PBEsol ΔSCF on r2SCAN+rVV10 geometries predicts that a Sc atom (bonded to H and 11 C, and to Cu of the surface) of intact adsorbed ScCp3 on adsorbate-free Cu(111) (coverage 1.14 per nm²) (remark: its lab check passed, but had no case like this; partly dissociated, with a bond stretched by over 18%; its calibration, in a metal, may not carry over; less sure for a transition metal in a compound) has a core-level Sc 2p3/2 binding energy (from the Fermi level, calibrated to one measured line) of 399.36 eV.